Relaxed structures from a DFT study of these cases:
- C on O's site with added H near the interface of amorphous Al2O3 on β-Ga2O3(-201)
- C on O's site near the interface of amorphous Al2O3 on β-Ga2O3(-201)

They can include metastable forms and reference structures, such as a clean host or a free molecule. Learned potentials proposed many of the starting structures, and made any amorphous part.

A periodic cell (Al48CGa60O161, charge +3, net moment 1 μB), relaxed in r2SCAN:
270
Lattice="10.5862 0 0 0.3246 10.5813 0 0 0 25.3893" pbc="T T T"
Al 0.482 9.922 0.018
Ga 5.989 8.653 0.136
Ga 3.712 6.63 0.211
Ga 9.915 2.24 0.324
Ga 7.85 0.118 0.406
Ga 1.735 4.207 0.44
O 3.415 4.833 0.838
O 5.471 6.917 0.809
O 7.634 9.05 1.046
O 1.022 2.644 1.083
O 0.434 5.478 1.08
O 4.799 9.926 1.113
O 9.619 0.448 1.17
O 3.924 1.89 1.242
O 6.246 3.989 1.162
O 8.42 6.087 1.161
O 6.689 1.401 1.279
O 2.639 7.662 1.276
O 10.51 8.469 1.313
O 1.882 10.408 1.307
O 8.861 3.349 1.424
Ga 6.496 5.844 1.999
Ga 4.376 3.734 2.083
Ga 3.239 9.247 2.143
Ga 2.118 1.574 2.215
Ga 1.072 7.15 2.217
Ga 8.732 7.997 2.175
Ga 5.107 0.764 2.405
Ga 7.308 2.867 2.468
Ga 9.418 4.918 2.473
Ga 10.875 10.086 2.615
O 4.989 5.27 3.143
O 7.172 7.312 3.149
O 2.809 3.175 3.178
O 3.362 0.361 3.301
O 5.549 2.491 3.348
O 9.931 6.688 3.253
O 7.711 4.589 3.374
O 2.101 6.014 3.434
O 4.308 8.166 3.417
O 1.531 8.802 3.384
O 0.675 1.045 3.483
O 9.291 9.428 3.468
O 6.471 10.238 3.546
O 8.346 1.762 3.642
O 10.558 3.924 3.583
Ga 3.82 6.465 3.923
Ga 6.024 8.49 3.942
Ga 7.823 0.087 4.136
Ga 10.059 2.245 4.096
Ga 1.703 4.335 4.052
Ga 3.236 0.503 5.136
Ga 9.799 6.851 5.107
Ga 5.409 2.634 5.182
Ga 7.601 4.73 5.202
Ga 1.438 8.916 5.206
O 4.927 0.96 5.791
O 7.08 3.067 5.848
O 9.287 5.2 5.768
O 0.88 7.263 5.755
O 3.104 9.424 5.77
O 1.528 4.476 5.932
O 6.45 5.927 5.943
O 3.694 6.589 5.857
O 8.641 8.029 5.923
O 5.897 8.642 5.853
O 10.844 10.138 5.917
O 7.657 0.287 6.018
O 2.116 1.699 5.96
O 9.934 2.39 5.96
O 4.264 3.818 5.958
Ga 6.259 10.29 6.801
Ga 0.572 1.095 6.932
Ga 8.254 2.031 6.924
Ga 4.876 5.385 6.911
Ga 1.935 6.213 6.941
Ga 7.109 7.425 6.929
Ga 4.112 8.305 6.922
Ga 9.309 9.543 6.911
Ga 2.7 3.243 6.958
Ga 10.356 4.135 6.969
O 9.403 0.717 7.876
O 7.509 9.218 7.932
O 0.949 2.878 7.987
O 3.141 4.997 7.982
O 0.407 5.628 8.04
O 5.314 7.13 7.963
O 2.578 7.741 7.986
O 4.795 9.861 7.978
O 8.808 3.53 8.052
O 1.577 0.043 8.213
O 3.754 2.167 8.2
O 5.926 4.387 8.224
O 10.314 8.491 8.189
O 8.121 6.424 8.252
O 6.736 1.644 8.407
Ga 3.286 0.464 8.737
Ga 7.642 4.742 8.799
Ga 9.834 6.826 8.801
Ga 1.418 8.936 8.759
Ga 5.282 2.834 8.86
C 7.228 1.228 9.63
Ga 9.171 0.771 9.713
Ga 0.722 3.062 9.83
Ga 2.932 5.16 9.832
Ga 5.113 7.3 9.811
Ga 7.49 9.23 9.773
O 6.332 0.338 10.227
O 0.157 1.386 10.385
O 2.443 3.473 10.392
O 4.621 5.631 10.418
O 6.812 7.7 10.431
O 9.147 9.668 10.371
O 3.09 0.622 10.591
O 1.805 6.368 10.64
O 3.998 8.501 10.64
O 1.263 9.095 10.621
O 5.278 2.849 10.712
O 10.169 4.268 10.654
O 7.452 4.828 10.684
O 9.635 6.974 10.678
Ga 1.27 0.29 11.554
Ga 3.449 2.425 11.695
Ga 5.621 4.604 11.696
Ga 0.277 5.806 11.678
Ga 7.852 6.714 11.736
Ga 2.433 7.874 11.659
Ga 10.092 8.71 11.703
Ga 4.416 10.003 11.818
Ga 6.267 1.649 11.943
Ga 8.683 3.914 11.853
O 4.643 1.092 12.598
O 1.886 1.808 12.576
O 10.682 10.292 12.613
O 7.506 0.475 12.681
O 9.65 2.593 12.736
O 6.939 3.296 12.747
O 4.088 3.973 12.676
O 6.294 6.097 12.699
O 8.484 8.236 12.684
O 2.765 9.609 12.692
O 1.266 4.695 12.842
O 9.077 5.513 12.819
O 0.663 7.539 12.795
O 5.683 8.938 12.752
O 3.444 6.868 12.953
Ga 9.191 0.91 13.281
Ga 0.773 3.015 13.377
Ga 7.321 9.421 13.445
Ga 2.93 5.173 13.481
Ga 5.135 7.32 13.484
Al 2.7 9.758 14.462
Al 6.849 3.412 14.594
Al 0.512 7.677 14.63
Al 9.095 5.59 14.657
O 4.37 10.064 14.897
O 6.284 1.765 14.959
O 8.525 3.948 15.023
O 1.223 0.29 15.143
O 9.036 0.96 15.091
O 10.739 6.015 15.128
O 0.675 2.953 15.184
O 5.623 4.555 15.222
O 2.082 8.283 15.211
Al 4.686 1.078 15.318
O 2.83 5.063 15.278
O 7.944 6.755 15.335
O 5.295 7.401 15.331
O 7.178 9.608 15.266
O 9.91 8.797 15.378
O 3.447 2.309 15.533
Al 6.386 6.087 15.934
Al 7.433 0.772 16.031
Al 1.712 1.739 16.117
Al 10.514 10.392 16.097
Al 9.628 2.859 16.206
Al 4.002 3.939 16.158
Al 5.416 9.06 16.229
Al 1.35 5.226 16.487
Al 8.394 8.374 16.46
O 5.24 0.335 16.904
O 7.938 2.377 16.933
O 10.578 1.45 17.03
Al 2.212 8.393 17.046
O 10.488 4.227 17.192
O 8.628 10.278 17.225
O 3.833 9.07 17.318
O 6.898 5.31 17.414
O 1.413 6.839 17.358
O 6.682 8.261 17.389
O 2.673 4.287 17.485
O 0.875 9.527 17.482
O 2.352 1.057 17.664
O 5.108 3.507 17.68
O 9.239 7.246 17.718
Al 3.815 0.163 18.034
Al 6.978 3.413 18.093
Al 8.192 5.959 18.394
Al 0.649 0.511 18.457
Al 0.261 7.417 18.708
Al 3.85 4.137 18.762
Al 7.941 0.538 18.855
Al 10.23 4.106 18.938
O 8.465 4.255 18.961
O 6.727 1.87 19.15
Al 6.661 8.332 19.182
O 9.544 0.834 19.482
O 10.665 5.76 19.569
O 2.13 7.896 19.617
O 4.396 0.442 19.692
O 4.238 5.58 19.67
O 4.953 8.373 19.745
O 0.551 2.9 19.84
O 7.499 6.837 19.761
O 7.699 9.656 19.763
O 1.293 0.119 20.009
O 3.549 2.936 20.012
O 10.312 8.568 19.966
Al 3.645 7.185 20.128
Al 5.281 2.047 20.267
Al 2.003 3.071 20.824
Al 1.295 9.079 20.848
Al 4.421 9.727 20.847
Al 0.046 1.263 20.94
O 5.875 3.704 20.946
Al 9.078 9.414 21.013
Al 5.062 5.281 21.339
Al 0.356 5.805 21.316
Al 7.999 6.427 21.426
O 1.705 4.658 21.669
O 9.273 5.193 21.845
O 4.115 6.845 21.816
O 2.941 9.392 21.817
O 10.573 10.236 21.877
O 5.449 1.456 21.968
O 1.6 1.828 21.964
O 0.923 7.311 22.014
O 8.666 7.945 22.011
O 6.427 6.202 22.108
O 5.581 9.296 22.105
O 9.504 2.17 22.187
O 8.17 10.529 22.284
O 4.321 4.369 22.744
Al 6.194 0.051 22.757
Al 5.646 3.115 22.752
Al 5.501 7.615 22.844
Al 8.925 3.693 22.888
Al 9.268 0.628 23.209
Al 2.69 4.743 23.169
O 7.231 3.68 23.485
Al 3.128 9.382 23.598
Al 1.776 1.702 23.69
Al 1.013 7.338 23.748
Al 8.646 8.207 23.768
O 6.93 7.918 24.026
O 3.086 0.51 24.116
O 2.102 3.388 24.153
O 2.235 6.106 24.226
O 4.298 8.134 24.217
O 0.259 1.002 24.338
O 9.907 6.982 24.273
O 1.541 8.927 24.274
O 5.305 2.4 24.403
O 9.792 4.071 24.414
O 9.428 9.693 24.394
O 6.248 10.48 24.516
O 8.283 1.642 24.664
Al 4.527 0.958 25.139
Al 6.854 2.863 25.131
Al 9.619 5.585 25.304

A periodic cell (Al48CGa60O161, charge +4), relaxed in r2SCAN:
270
Lattice="10.5862 0 0 0.3246 10.5813 0 0 0 25.3893" pbc="T T T"
Al 0.473 9.914 0.013
Ga 5.986 8.654 0.122
Ga 3.702 6.631 0.181
Ga 9.906 2.238 0.339
Ga 7.845 0.113 0.406
Ga 1.716 4.215 0.408
O 3.401 4.833 0.82
O 5.463 6.917 0.794
O 1.012 2.664 1.101
O 6.25 3.982 1.148
O 0.417 5.486 1.083
O 7.613 9.052 1.056
O 4.782 9.913 1.095
O 9.607 0.443 1.189
O 3.916 1.88 1.222
O 8.408 6.098 1.172
O 6.679 1.39 1.282
O 2.64 7.654 1.27
O 10.504 8.454 1.305
O 1.867 10.403 1.31
O 8.885 3.332 1.482
Ga 4.378 3.724 2.045
Ga 6.483 5.855 1.993
Ga 3.241 9.237 2.125
Ga 2.109 1.562 2.196
Ga 1.065 7.145 2.195
Ga 8.715 7.98 2.16
Ga 5.103 0.749 2.374
Ga 7.3 2.859 2.458
Ga 9.417 4.91 2.472
Ga 10.871 10.073 2.611
O 4.981 5.258 3.129
O 2.828 3.149 3.159
O 7.157 7.308 3.17
O 3.348 0.345 3.273
O 5.548 2.483 3.335
O 9.924 6.666 3.264
O 7.706 4.585 3.381
O 2.095 6.017 3.427
O 4.298 8.165 3.432
O 1.523 8.788 3.38
O 0.651 1.042 3.503
O 9.299 9.382 3.463
O 6.448 10.224 3.528
O 10.542 3.931 3.647
O 8.313 1.747 3.668
Ga 3.82 6.458 3.903
Ga 1.721 4.319 3.974
Ga 6.01 8.489 3.977
Ga 7.814 0.037 4.076
Ga 10.02 2.239 4.092
Ga 3.248 0.461 5.103
Ga 9.791 6.837 5.103
Ga 5.432 2.595 5.163
Ga 7.589 4.728 5.199
Ga 1.439 8.884 5.194
O 4.914 0.935 5.768
O 9.272 5.183 5.817
O 0.872 7.239 5.775
O 3.092 9.404 5.777
O 7.699 0.161 5.947
O 2.121 1.664 5.933
O 7.094 3.069 5.862
O 1.614 4.45 5.876
O 3.701 6.572 5.86
O 5.889 8.664 5.895
O 10.838 10.089 5.938
O 9.852 2.421 6.02
O 4.301 3.788 5.958
O 6.454 5.907 5.986
O 8.648 7.976 5.973
Ga 10.531 4.139 6.743
Ga 0.575 1.04 6.878
Ga 8.096 1.82 6.851
Ga 2.784 3.176 6.919
Ga 4.874 5.35 6.918
Ga 1.979 6.216 6.931
Ga 7.077 7.457 6.942
Ga 4.137 8.303 6.909
Ga 9.291 9.493 6.943
Ga 6.272 10.396 6.94
O 9.385 0.696 7.872
O 0.966 2.836 7.898
O 6.617 1.35 8.046
O 3.129 4.987 7.982
O 0.399 5.558 7.992
O 5.319 7.082 7.979
O 2.587 7.723 8.003
O 7.501 9.198 7.986
O 4.775 9.811 8.024
O 1.584 0.02 8.202
O 3.742 2.154 8.272
O 5.85 4.289 8.272
O 8.108 6.393 8.259
O 10.296 8.474 8.262
O 8.453 3.409 8.505
Ga 3.29 0.43 8.759
Ga 5.457 2.564 8.799
Ga 9.841 6.769 8.768
Ga 1.422 8.917 8.768
Ga 7.338 4.966 9.004
C 9.134 2.955 9.498
Ga 9.369 0.92 9.702
Ga 1.073 2.807 9.711
Ga 2.988 5.235 9.823
Ga 5.154 7.328 9.812
Ga 7.333 9.471 9.819
O 9.929 3.759 10.091
O 0.467 1.237 10.359
O 2.518 3.547 10.432
O 4.687 5.647 10.441
O 6.857 7.757 10.392
O 9.024 9.971 10.404
O 3.154 0.669 10.632
O 3.992 8.496 10.6
O 1.238 9.081 10.645
O 5.864 0.065 10.671
O 5.427 2.789 10.698
O 1.816 6.387 10.68
O 9.665 6.933 10.664
O 7.492 4.869 10.861
Ga 10.074 8.865 11.641
Ga 4.632 9.99 11.636
Ga 1.397 0.261 11.672
Ga 3.493 2.437 11.682
Ga 7.833 6.775 11.707
Ga 2.488 7.927 11.662
Ga 5.628 4.601 11.786
Ga 6.253 1.545 11.921
Ga 0.305 6.069 11.865
Ga 8.438 3.946 12.402
O 1.943 1.857 12.614
O 9.679 2.608 12.596
O 8.521 8.291 12.616
O 10.704 10.358 12.633
O 4.064 3.993 12.654
O 6.315 6.134 12.737
O 2.866 9.626 12.692
O 7.541 0.51 12.769
O 4.605 1.192 12.775
O 1.222 4.713 12.75
O 9.15 5.597 12.841
O 0.66 7.659 12.847
O 5.683 8.945 12.84
O 6.815 3.259 12.91
O 3.443 6.872 12.942
Ga 0.773 3.035 13.342
Ga 9.222 0.957 13.363
Ga 2.9 5.189 13.457
Ga 5.125 7.325 13.522
Ga 7.351 9.423 13.454
Al 2.724 9.764 14.484
Al 4.538 1.218 14.597
Al 9.127 5.648 14.709
Al 0.526 7.76 14.693
O 8.61 3.964 14.848
O 6.186 1.672 14.941
O 4.38 10.146 14.948
Al 6.904 3.3 14.998
O 1.231 0.318 15.123
O 0.671 2.956 15.144
O 10.769 6.072 15.114
O 9.058 1.097 15.162
O 2.81 5.076 15.247
O 2.12 8.296 15.232
O 5.636 4.553 15.294
O 7.933 6.756 15.343
O 7.22 9.53 15.28
O 3.44 2.364 15.375
O 5.255 7.411 15.354
O 9.895 8.845 15.429
Al 1.778 1.77 16.022
Al 6.357 6.136 15.996
Al 9.631 2.821 16.131
Al 3.996 3.945 16.136
Al 7.118 0.688 16.17
Al 5.456 9.085 16.226
Al 10.419 10.451 16.205
Al 1.337 5.243 16.475
Al 8.381 8.315 16.452
O 7.699 2.597 16.682
O 5.521 0.18 17.042
O 10.607 1.492 17.114
O 10.435 4.24 17.13
Al 2.26 8.397 17.081
O 1.418 6.85 17.346
O 3.878 9.109 17.303
O 8.629 10.404 17.268
O 2.613 4.252 17.439
O 6.899 5.312 17.436
O 6.692 8.137 17.359
O 0.953 9.584 17.451
O 2.516 1.108 17.561
O 5.042 3.54 17.68
O 9.256 7.224 17.703
Al 3.994 0.198 17.955
Al 6.903 3.476 18.1
Al 0.976 0.541 18.333
Al 8.218 5.938 18.408
Al 0.271 7.408 18.726
Al 3.77 4.144 18.752
Al 7.77 0.483 18.937
Al 10.211 4.077 18.891
O 8.454 4.21 18.933
O 6.656 1.906 19.076
Al 6.594 8.246 19.16
O 10.646 5.729 19.543
O 2.087 7.925 19.567
O 4.367 0.46 19.674
O 4.153 5.587 19.658
O 4.897 8.347 19.725
O 0.48 2.837 19.799
O 7.475 6.789 19.75
O 7.532 9.592 19.761
O 9.167 0.67 19.906
O 10.282 8.575 19.938
O 1.171 0.164 19.968
O 3.477 2.932 19.988
Al 3.577 7.192 20.139
Al 5.226 2.07 20.249
Al 1.933 3.042 20.808
Al 1.231 9.098 20.849
Al 4.41 9.725 20.812
Al 10.538 1.247 20.945
O 5.824 3.72 20.904
Al 9.064 9.558 20.928
Al 5.022 5.294 21.323
Al 0.312 5.792 21.303
Al 7.979 6.468 21.431
O 1.65 4.631 21.646
O 9.237 5.208 21.843
O 4.073 6.847 21.812
O 2.909 9.399 21.76
O 5.439 1.466 21.939
O 1.561 1.804 21.947
O 10.608 10.209 21.942
O 0.917 7.295 21.978
O 8.653 8 21.952
O 6.393 6.218 22.087
O 5.535 9.309 22.101
O 9.506 2.185 22.243
O 8.155 10.53 22.325
Al 6.17 0.056 22.746
Al 5.618 3.12 22.73
O 4.288 4.369 22.722
Al 5.479 7.623 22.832
Al 8.902 3.709 22.902
Al 2.651 4.731 23.142
Al 9.264 0.629 23.23
O 7.198 3.681 23.465
Al 3.108 9.376 23.553
Al 1.746 1.69 23.668
Al 0.99 7.34 23.716
Al 8.632 8.257 23.7
O 6.921 7.936 24.001
O 3.064 0.501 24.087
O 2.072 3.377 24.134
O 2.193 6.089 24.211
O 9.881 7.01 24.243
O 4.27 8.123 24.198
O 1.531 8.921 24.258
O 0.247 1.005 24.367
O 5.276 2.398 24.382
O 9.752 4.101 24.434
O 9.411 9.707 24.418
O 6.224 10.484 24.507
O 8.271 1.661 24.691
Al 4.499 0.952 25.111
Al 6.826 2.856 25.104
Al 9.602 5.629 25.295

A periodic cell (Al48CGa60O161, charge +2), relaxed in r2SCAN:
270
Lattice="10.5862 0 0 0.3246 10.5813 0 0 0 25.3893" pbc="T T T"
Al 0.463 9.929 0.023
Ga 5.979 8.671 0.123
Ga 3.688 6.651 0.196
Ga 9.892 2.251 0.345
Ga 7.837 0.129 0.415
Ga 1.702 4.231 0.424
O 3.39 4.849 0.821
O 5.454 6.933 0.79
O 0.997 2.674 1.099
O 0.403 5.504 1.085
O 7.607 9.066 1.052
O 4.774 9.936 1.102
O 9.599 0.458 1.188
O 3.907 1.899 1.238
O 6.232 4.001 1.164
O 8.394 6.113 1.177
O 6.67 1.413 1.283
O 2.624 7.679 1.277
O 10.491 8.474 1.315
O 1.856 10.424 1.32
O 8.853 3.359 1.457
Ga 6.47 5.875 2.005
Ga 4.365 3.746 2.062
Ga 3.229 9.261 2.144
Ga 2.092 1.586 2.218
Ga 1.051 7.171 2.219
Ga 8.702 8.008 2.181
Ga 5.095 0.774 2.402
Ga 7.292 2.877 2.478
Ga 9.4 4.928 2.482
Ga 10.854 10.103 2.628
O 4.964 5.286 3.125
O 2.803 3.182 3.153
O 7.141 7.333 3.166
O 3.338 0.367 3.286
O 9.908 6.688 3.276
O 5.545 2.504 3.357
O 7.696 4.602 3.394
O 2.088 6.03 3.421
O 4.299 8.18 3.42
O 1.507 8.816 3.393
O 0.631 1.073 3.504
O 9.277 9.422 3.465
O 6.459 10.243 3.529
O 10.53 3.935 3.628
O 8.318 1.765 3.663
Ga 3.807 6.482 3.921
Ga 1.699 4.34 4.002
Ga 6.004 8.514 3.996
Ga 7.808 0.074 4.142
Ga 10.01 2.259 4.154
Ga 3.237 0.487 5.127
Ga 9.778 6.856 5.13
Ga 5.443 2.613 5.201
Ga 7.588 4.74 5.222
Ga 1.418 8.924 5.219
O 4.917 0.943 5.755
O 9.277 5.189 5.818
O 0.87 7.261 5.757
O 3.096 9.41 5.755
O 2.095 1.686 5.922
O 7.106 3.086 5.897
O 4.272 3.809 5.928
O 1.579 4.469 5.884
O 3.689 6.591 5.853
O 5.886 8.69 5.896
O 10.821 10.134 5.947
O 7.704 0.228 5.995
O 6.436 5.934 5.958
O 8.635 8.023 5.957
O 9.843 2.449 6.054
Ga 10.509 4.142 6.824
Ga 0.562 1.074 6.938
Ga 2.762 3.194 6.93
Ga 4.856 5.368 6.91
Ga 1.958 6.235 6.935
Ga 7.072 7.477 6.945
Ga 4.126 8.332 6.928
Ga 8.114 1.907 7.026
Ga 9.276 9.543 6.976
Ga 6.274 10.43 6.963
O 9.396 0.724 7.937
O 0.981 2.845 7.909
O 3.108 5 7.965
O 0.389 5.598 7.985
O 5.309 7.104 7.964
O 2.572 7.741 7.988
O 7.501 9.216 7.989
O 4.765 9.835 8.018
O 6.576 1.364 8.069
O 1.609 0 8.168
O 3.744 2.148 8.228
O 5.808 4.311 8.229
O 8.103 6.394 8.206
O 10.293 8.479 8.238
O 8.443 3.367 8.658
Ga 3.281 0.451 8.78
Ga 5.429 2.6 8.801
Ga 9.812 6.785 8.774
Ga 1.407 8.928 8.777
Ga 7.381 4.895 8.905
Ga 9.378 1.006 9.799
Ga 1.008 2.873 9.755
Ga 2.957 5.211 9.817
Ga 5.165 7.33 9.808
Ga 7.37 9.489 9.832
C 8.922 2.949 9.962
O 10.105 3.833 10.239
O 0.555 1.198 10.316
O 2.572 3.502 10.392
O 4.627 5.677 10.432
O 6.842 7.808 10.403
O 9.06 9.965 10.405
O 3.188 0.661 10.648
O 9.649 6.958 10.649
O 3.978 8.481 10.594
O 1.242 9.056 10.644
O 5.872 0.068 10.663
O 5.397 2.8 10.676
O 7.323 5.086 10.743
O 1.774 6.346 10.665
Ga 2.459 7.885 11.646
Ga 10.073 8.82 11.627
Ga 4.634 9.973 11.622
Ga 1.395 0.263 11.689
Ga 3.498 2.437 11.692
Ga 5.617 4.644 11.726
Ga 7.807 6.74 11.696
Ga 8.479 3.741 11.766
Ga 0.241 5.955 11.821
Ga 6.27 1.548 11.863
O 1.958 1.848 12.642
O 8.517 8.244 12.62
O 10.704 10.315 12.637
O 9.671 2.581 12.731
O 4.093 3.994 12.655
O 9.105 5.401 12.723
O 2.868 9.611 12.684
O 7.527 0.504 12.775
O 4.651 1.209 12.793
O 6.868 3.294 12.767
O 1.245 4.677 12.753
O 6.286 6.134 12.762
O 0.64 7.579 12.817
O 5.668 8.944 12.839
O 3.425 6.864 12.943
Ga 9.222 0.926 13.368
Ga 0.755 3.019 13.37
Ga 2.903 5.17 13.447
Ga 7.353 9.4 13.425
Ga 5.105 7.323 13.518
Al 2.752 9.745 14.466
Al 4.61 1.216 14.614
Al 6.845 3.398 14.606
Al 9.099 5.526 14.596
Al 0.529 7.678 14.653
O 4.409 10.147 14.949
O 6.258 1.763 14.979
O 8.524 3.901 15.021
O 1.255 0.279 15.13
O 10.74 5.99 15.081
O 9.049 1.003 15.182
O 0.677 2.937 15.188
O 5.621 4.559 15.218
O 2.814 5.052 15.242
O 2.134 8.255 15.188
O 7.97 6.709 15.288
O 5.282 7.402 15.348
O 7.235 9.529 15.251
O 3.471 2.339 15.378
O 9.94 8.788 15.411
Al 6.4 6.104 15.937
Al 1.795 1.743 16.02
Al 7.26 0.711 16.141
Al 4.017 3.928 16.115
Al 9.603 2.77 16.207
Al 5.515 9.079 16.196
Al 10.461 10.386 16.191
Al 8.423 8.32 16.447
Al 1.324 5.184 16.456
O 5.582 0.174 17.033
O 7.915 2.333 16.99
Al 2.304 8.341 17.016
O 0.072 1.417 17.116
O 10.452 4.198 17.176
O 1.444 6.809 17.328
O 6.721 8.114 17.343
O 3.914 9.08 17.281
O 8.677 10.248 17.251
O 2.633 4.222 17.431
O 6.917 5.267 17.388
O 1 9.505 17.449
O 2.56 1.068 17.552
O 5.07 3.526 17.661
O 9.275 7.202 17.699
Al 4.047 0.174 17.935
Al 6.947 3.415 18.094
Al 1.033 0.468 18.305
Al 8.197 5.937 18.374
Al 3.795 4.125 18.733
Al 0.29 7.41 18.702
Al 7.772 0.512 18.869
Al 10.199 4.093 18.919
O 8.444 4.242 18.977
O 6.617 1.902 19.148
Al 6.605 8.258 19.132
O 10.674 5.739 19.554
O 2.089 7.904 19.593
O 4.355 0.446 19.673
O 4.165 5.568 19.662
O 7.467 6.795 19.729
O 4.905 8.338 19.72
O 7.527 9.614 19.732
O 0.458 2.856 19.842
O 9.142 0.677 19.898
O 10.284 8.577 19.927
O 1.159 0.164 19.962
O 3.475 2.934 19.994
Al 3.589 7.176 20.125
Al 5.207 2.062 20.278
Al 1.929 3.055 20.815
Al 1.222 9.095 20.849
Al 4.403 9.712 20.804
Al 10.524 1.262 20.919
Al 9.051 9.584 20.891
O 5.808 3.713 20.955
Al 5.021 5.293 21.337
Al 0.316 5.808 21.306
Al 7.978 6.48 21.405
O 1.654 4.646 21.662
O 9.236 5.224 21.844
O 4.073 6.851 21.808
O 2.902 9.409 21.766
O 8.642 8.015 21.934
O 10.596 10.224 21.931
O 5.4 1.466 21.973
O 1.563 1.811 21.952
O 0.904 7.313 21.994
O 6.397 6.228 22.081
O 5.529 9.31 22.097
O 9.495 2.197 22.244
O 8.142 10.537 22.327
Al 6.156 0.059 22.75
Al 5.606 3.127 22.756
O 4.285 4.394 22.76
Al 5.476 7.629 22.829
Al 8.892 3.724 22.903
Al 9.258 0.635 23.221
Al 2.644 4.746 23.16
O 7.192 3.691 23.487
Al 3.1 9.391 23.556
Al 1.739 1.703 23.674
Al 0.976 7.356 23.729
Al 8.623 8.275 23.683
O 6.914 7.95 23.998
O 3.055 0.513 24.101
O 2.062 3.39 24.146
O 2.181 6.108 24.219
O 9.865 7.026 24.247
O 4.261 8.136 24.195
O 1.523 8.936 24.267
O 0.239 1.016 24.367
O 5.271 2.408 24.407
O 9.748 4.122 24.429
O 9.408 9.716 24.414
O 6.21 10.49 24.51
O 8.263 1.667 24.692
Al 4.492 0.959 25.134
Al 6.823 2.866 25.131
Al 9.588 5.644 25.302
